Crystal, Space group, Functional, Result
Cs3Sn2I2Br5, I4/mmm, HSE06, calculated band gap 1.3 eV
cubic BiIrZr, F-43m, r²SCAN+rVV10, hole effective mass in the heaviest direction 0.55 m₀; splitting between the top two valence bands at the VBM 0.00 eV; minimum energy separation to the next conduction band for states near the CBM 2.34 eV; closest approach in energy of the top valence band to the next lower band around the VBM 0.00 eV